First-principles data

formula & space group & case & functional & remark & excess energy per unit surface area vs. the bulk and free H$_2$ molecules [J/m²] \\
\hline
(11$\bar{2}$0)-oriented trigonal Ge$_2$SiSn$_3$ surface & P3m1 & H-terminated 6.4 Å slab & DFT-PBE & - & 0.263 \\
(11$\bar{2}$0)-oriented rhombohedral GeSi$_2$Sn surface & R3m & H-terminated 4.1 Å slab & DFT-PBE & doubtful: the reference from which the result counts may be unsound & 0.166 \\